Computed values

Q: What does r2SCAN with spin–orbit coupling give for Ac<sub>2</sub>MgCrO<sub>6</sub> (P2<sub>1</sub>/c)?
A: The magnetic anisotropy constant is 0.0011 MJ/m³ and the magnetic anisotropy energy is 0.0008 meV per magnetic atom.